Computed values

According to r²SCAN ΔSCF on r²SCAN+rVV10 geometries, an F atom (in F5H5HfN3W; bonded to W; accepting an H bond from N; one of 3 alike) of the adsorbed product of the step Hf-N-H* + WF6 → Hf-N-WF5* + HF (earlier: HfCl4 binds at N-H and loses Cl as HCl, then NH3 replaces the grafted group's Cl with NH2, releasing HCl (three times)) on β-Si$_3$N$_4$(0001) slab terminated by 6.0 NH$_2$ and 6.0 NH per square nanometer of surface (surface concentration Γ = 0.67 nm⁻²) (remark: not checked against measurements; the product may have lower forms) has a F 1s BE shift (reference: F attached to W in WF$_6$ vapor) of -4.35 eV, an initial-state F 1s chemical shift referenced to W-bonded F in the free WF$_6$ molecule of -3.29 eV and a screening contribution to the F 1s binding energy shift with respect to F bound to W in gaseous WF$_6$ of -1.06 eV.
At the PBE0-D3(BJ)/SMD//B3LYP-D4 with no outer waters level, the aqueous conversion of [Mn(NH2OH)2(H2O)4]²⁺ (octahedral, sextet, ligand bound by 1 O on N and 1 amine N, protonated at O on N and amine N) to [Mn(NH2OH)2(H2O)4]²⁺ (octahedral, sextet, ligand bound by 2 O on N, protonated at amine N ×2) (ligand, in any protonation state: hydroxylamine) (remark: not checked against measurements) shows a standard Gibbs energy change (ΔG°, 25 °C) of 10.4 kJ/mol.
According to B3LYP-D4/C-PCM, the second intermediate in the aqueous cleavage of the Si-N bond of Si(NHSiH3)(OSiH3)(OH)-NHSiH3 (a cluster model of silicon oxynitride) by HF (3 further explicit waters, etchant at 1 mol/L, associative path; at this point: adduct) has a Si–N distance to the leaving group of 2.019 Å, a Si-F bond length (entering group) of 1.716 Å and a bond angle between the newly attached and departing groups of 178 degrees.
According to r²SCAN, AlN (wurtzite), Sr content 8.33% and Si content 8.33% of cation sites (zero pressure, one Al$_{40}$Sr$_4$Si$_4$N$_{48}$ SQS, single-domain state) (remark: not checked against measurements) has a C$_{11}$ of 335 GPa, a C$_{12}$ of 125 GPa, a C$_{13}$ of 107 GPa, a C$_{33}$ of 336 GPa and a C$_{44}$ of 100 GPa.
At the detailed balance with unit sticking on r²SCAN+rVV10//rev-vdW-DF2 level, CO$_2$ on the mixed aluminum/rhodium-terminated RhAl (110) surface (remark: the same calculation in rev-vdW-DF2 missed its lab check on binding energies) shows a log10 of the desorption rate constant in s⁻¹ at 200 °C of 10.7, a log10 of the desorption rate constant in s⁻¹ at 300 °C of 11.7 and a log10 of the desorption rate constant in s⁻¹ at 400 °C of 12.3.
According to r²SCAN, an O atom (bonded to 1 In, 1 Ga and 1 Zn; 3.08 Å from the defect) at an O vacancy holding one H (charge +1; as H on metal; the missing O was bonded to 2 Ga and 1 Zn; nearest metals Ga at 1.8 Å, Ga at 1.9 Å, Zn at 2.6 Å, Zn at 3.0 Å and Zn at 3.2 Å) in amorphous InGaZnO4 of low density (5.24 g/cm³) (remark: not checked against measurements; a learned potential made the glass; without the cell's charged background, about 0.2 eV higher per unit of positive charge; with the core hole its sign may differ) has an initial-state oxygen 1s core-electron binding energy minus its mean value in the film without defects of -0.68 eV and an initial-state oxygen 1s core-electron binding energy minus that of the same atom without the defect of 0.06 eV.
At the HSE level, an oxygen-site vacancy in zircon-type HfSiO$_4$ (charge -3, spin 1/2, about Cs symmetry, nucleus: O with 1 Si at 1.78 Å and 2 Hf at 2.05 to 2.17 Å, 3.79 Å from the atom with the most spin, mean of 2 alike) (remark: the state is in doubt) shows a ¹⁷O A-tensor eigenvalue of smallest magnitude of -20.1 MHz, a ¹⁷O HFC principal value A$_{ii}$ (second largest in magnitude) of -20.4 MHz, a ¹⁷O HFC principal value A$_{ii}$ (greatest in magnitude) of -25.0 MHz and a core contribution to the ¹⁷O Fermi contact term of 0.64 MHz.
According to r²SCAN+rVV10, (benzene)(1,3-cyclohexadiene)ruthenium adsorbed on bare Co(0001) (adsorbed without dissociation, 1.19/nm²) (remark: partly dissociated, with a bond stretched by over 18%) has a surface distortion energy of 0.14 eV, a molecular deformation energy on adsorption of 4.17 eV, an interaction energy of the deformed adsorbate and surface of -5.60 eV and a dispersion component of the adsorption energy from the nonlocal correlation functional of -1.15 eV.
At the r²SCAN level, an ordered substitutional alloy with Ga occupying 1/16 of the C sites in C (#227) (charge-neutral C$_{15}$Ga cell with F$\bar{4}$3m symmetry, sheared on the (111) plane in the [11$\bar{2}$] direction, remaining stresses relaxed to zero) shows a true stress in shear at 21% strain of 52.1 GPa, a true stress in shear at 22.8% strain of 53.3 GPa, a true stress in shear at 23.6% strain of 53.1 GPa and a true stress in shear at 24.1% strain of 49.8 GPa.
At the GGA-PBEsol level, scandium-doped wurtzite AlN, 41.7% of cation sites, column-ordered along the c direction (Al$_{28}$Sc$_{20}$N$_{48}$ supercell, cell shape and volume relaxed to zero stress) (remark: the same calculation in r2SCAN+rVV10 missed its lab check) shows an ion-clamped dielectric constant perpendicular to c of 5.63 and an ε$_{zz}$^∞ (z ∥ c) of 5.95.
According to r²SCAN+rVV10, the ligand transfer O* + COF2 → O-COF* + F*, which hands F to a top Mo atom (originally bonded to 6 O) on MoO$_3$(010) (α phase, bare surface) (in-plane supercell area: 1.29 nm2) (remark: not checked against measurements; the slab may be too thin) has an initial-state adsorption energy E$_{ads}$ (negative values indicate binding) of -0.31 eV, a reaction energy relative to the separated reactants of 0.11 eV and a product energy relative to the isolated reactants, at the most favourable site found of -0.14 eV.
According to PBEsol at r²SCAN's lattice, C on Si's site next to F on C's site in 4H-SiC (P63mc) (4H polytype, charge +3, Cs symmetry, local vibrational mode: the 2nd highest of 2) (remark: may lie within the host's longitudinal optical band) has a mode frequency (harmonic) of 1030 cm⁻¹.
At the r²SCAN-D4//ωB97X-D3(BJ) level, dissociative electron ionisation of an isolated HfF$_2$(OH)$_2$ molecule into HfF(OH)$_2$⁺, atomic fluorine and 2 outgoing electrons (remark: not checked against measurements) shows a 0 K thermochemical limit for the reaction of 13.83 eV.
At the PBE0-D3(BJ)//ωB97X-D3(BJ) level, gas-phase Ta(SH)$_5$ fragmentation yielding Ta(SH)$_4$ and SH (remark: not checked against measurements) shows a D_0 of 2.52 eV.
At the ωB97M-V//ωB97X-D3(BJ) level, the gas-phase dissociation Et2O → CH3CHOCH2CH3 + H (parent molecule: diethyl ether) (remark: not checked against measurements) shows a D_0 of 3.98 eV.
At the ωB97X-D3(BJ) level, gaseous Ni(dmamp)⁺ (triplet, cation of: (1-dimethylamino-2-methyl-2-propoxo)nickel) shows a stockholder (Hirshfeld) charge on Ni of 0.60 e, a Hirshfeld charge on the 1-dimethylamino-2-methyl-2-propoxo ligand of 0.39 e, an integrated spin density on the Ni atom (Hirshfeld partitioning) of 1.49 and a Hirshfeld spin population on the 1-dimethylamino-2-methyl-2-propoxo ligand of 0.51.
At the GGA-PBEsol level, a MgO/BeO superlattice (rock salt, (001) orientation) (3 and 1 cation planes in turn, stress-free, space group P21, pseudocubic axes a ≤ b, single domain at 0 K and fixed strain) (remark: not checked against measurements; functionals disagree over twofold along one direction; functionals give different space groups; r2SCAN+rVV10 misses the rise in permittivity seen in real (Be,Mg)O films) shows a mean zero-frequency dielectric permittivity ε(0) of 12.7, a static permittivity ε$_⊥$ perpendicular to the layers of 17.7, a total (electronic + ionic) dielectric constant along a of 10.2, a b-axis static dielectric constant of 10.2 and a static relative permittivity along the c axis of 17.7.
At the r²SCAN+rVV10 level, BMe3 adsorbed on Si0.5Ge0.5(100)-(2×1), with one H on each dimer atom (coverage 0.82 per nm², intact) (remark: not checked against measurements; one random arrangement of the alloy) shows a binding energy to the surface (negative if bound) of -0.30 eV.
At the RPBE-D3(0) on r²SCAN+rVV10 geometries level, one H2O molecule on free-standing pristine monolayer 1H-MoS2 (remark: r2SCAN+rVV10 missed its lab check on the few such cases measured) shows an E$_{ad}$ at the equilibrium physisorption distance (negative means bound) of -0.152 eV.
According to ωB97M-V//ωB97X-D3(BJ), gaseous CoEt(CO)3⁺ (cation of: tricarbonyl(ethyl)cobalt) has a lowest-energy spin multiplicity of 2.
At the r²SCAN on HSE06 geometries level, a substitutional nitrogen impurity at the oxygen site complexed with a substitutional silicon impurity at the hafnium site in monoclinic HfO$_2$ (#14) (charge 0, spin 1/2, on the O site with 4 Hf at a mean 2.20 Å, about C1 symmetry, nucleus: Hf with 6 O at 2.01 to 2.30 Å and 1 N at 2.38 Å, 2.38 Å from the atom with the most spin) (remark: this charge is never the stable one) shows an integrated spin magnetization in the atom's Voronoi volume of 0.000 electrons.
At the optB88-vdW//rev-vdW-DF2 level, γ-TiH (#131) (remark: not checked against measurements) shows a Gibbs formation energy at 200 °C under 1 bar H$_2$, from solid Ti, harmonic phonons of -0.191 eV/atom, a Gibbs formation energy at 300 °C under 1 bar H$_2$, from solid Ti, harmonic phonons of -0.155 eV/atom and a Gibbs formation energy at 400 °C under 1 bar H$_2$, from solid Ti, harmonic phonons of -0.118 eV/atom.
According to GGA-PBEsol, Al at the Σ5 (001) twist grain boundary in fcc Rh (solute coverage of one atom per 0.72 nm²) (remark: only its sign in r2SCAN was checked against measurements) has a ΔW$_{sep}$ per solute atom (Rice-Wang), as-cleaved solute site, negative for embrittlement of -0.05 eV.
At the r²SCAN+rVV10 level, a capacitor at V = 0 (film: wurtzite ZnO (0001), both electrodes: NbN (111) with Nb termination) (8 cation planes thick, rock-salt NbN strained to fit the film, single domain, planes counted from the interface that the polarization points away from) (remark: not checked against measurements; an interface reacted) shows an out-of-plane polar displacement of cations relative to anions in cation layer 1 of 0.66 Å, an out-of-plane polar displacement of cations relative to anions in cation layer 2 of 0.67 Å, an out-of-plane polar displacement of cations relative to anions in cation layer 3 of 0.66 Å, an out-of-plane polar displacement of cations relative to anions in cation layer 4 of 0.65 Å, an out-of-plane polar displacement of cations relative to anions in cation layer 5 of 0.64 Å and an out-of-plane polar displacement of cations relative to anions in cation layer 6 of 0.64 Å.
According to PBEsol + Landauer transport, the fcc Cu(111) / one sheet of 2H-TaS2 / fcc Cu(111) junction (listed from the bottom up, matched at 12:7:12 surface cells, strained by up to 0.4%, each crystal's close-packed rows turned from the last one's by 11° then 11°, the two leads aligned, taking the sheet's zigzag rows) (remark: the same calculation in r2SCAN missed its lab check on sharp joins of pure metals; an idealized interface) has an AR of 6.05 fΩ m², a mean electron reflection probability of 87.2 % and an area-normalised Landauer conductance, G/A of 0.1440 ×10¹⁵ S/m².
At the transition-state theory on ωB97M-V//r²SCAN+rVV10 level, bis(ethylcyclopentadienyl)ruthenium adsorbed on a full inhibitor layer of butylphosphonic acid (bound by BuPO3H2 + OH* → PC4H10O3* + H2O; 5.4 per nm²) on a-Al$_2$O$_3$ with an OH site density of 7.2 sites/nm² (A = 1.11 nm², P = 10 Pa) (remark: not checked against measurements; one patch of a glass that a learned potential made; the reference layer relaxed to a lower form; the slab has a lower form; with estimated vibrations) shows a log10(θ) at adsorption-desorption equilibrium for the intact molecule, 250 °C, reactions ignored of -7.0.
According to HISS, interstitial H near the interface of GeO2 on Ge(001) (4.2 Å into the Ge from interface 1, bonded to 2 Ge at charge +1, bonded to 1 Ge at charge -1) (remark: one site in one model; a metastable level in HSE06; its rebonding leaves an atom further out short of a bond; the same calculation in HSE06 missed its lab check) has a 0/-1 trap level above the germanium valence band edge of 0.56 eV.
At the PBE0-D3(BJ) level, gaseous BiMe2F shows a d_Bi-C (central atom-ligand bond) of 2.236 Å, a d_Bi-F (central atom-ligand bond) of 2.032 Å, an intrinsic atomic orbital charge on the central Bi of 1.10 e and a QTAIM charge on the central Bi of 1.32 e.
At the r²SCAN+rVV10 level, rocksalt MgO with 1 Mg replaced by Sr in a supercell of 16 formula units (stress-free, space group Im-3m, pseudocubic axes a ≤ b ≤ c) (remark: not checked against measurements) shows a lattice parameter along the a axis of 4.270 Å, a cell length b of 4.270 Å, a c of 4.270 Å and a unit-cell volume per formula unit (V/Z) of 19.46 Å^3.
At the LAK + Landauer transport level, Cu at the Σ3 (112)[1-10] symmetric tilt grain boundary in fcc Ir (substituting for Ir, 5.52 solute atoms per nm²) (remark: the same calculation in r2SCAN missed its lab check on pure metals' clean boundaries; may not be converged) shows an additional specific resistance due to the solute of 0.272 fΩ m², an AR of 0.876 fΩ m², a mean electron reflection probability of 63.3 % and an area-normalised Landauer conductance, G/A of 0.7224 ×10¹⁵ S/m².
According to CCSD(T)//ωB97X-D3(BJ), the gas-phase dissociation SnHMe3 → SnMe3 + H (remark: not checked against measurements) has a D_0 of 3.27 eV.
According to PBEsol ΔSCF on r²SCAN geometries, an added O atom (bonded to 1 Ti at 1.80 Å and 2 Hf at 2.17 to 2.24 Å; 1.8 Å into the amorphous HfO2 from the electrode's outer plane) at interstitial O (1.8 Å into the amorphous HfO2 from the electrode's outer plane) in a stack of amorphous HfO2 between TiN(001) electrodes with 5.2 more O per nm² (remark: atoms' shifts narrowly missed their lab check; one small model of the interface; the stack has a lower, rebuilt form; includes a wider rearrangement of the stack; atoms move off their sites; the shift's zero is unsure by a few tenths of an eV) has an E$_B$(O 1s) − ⟨E$_B$⟩(O 1s in defect-free amorphous HfO$_2$, 3–5.5 Å from the metal) of -0.25 eV, an O 1s binding-energy shift excluding final-state screening, referenced to the average 3 to 5.5 Å from the metal in amorphous HfO$_2$ without the defect of 0.35 eV and an O 1s ΔBE, final-state part (ref. mean line 3–5.5 Å from the metal in defect-free a-HfO$_2$) of -0.60 eV.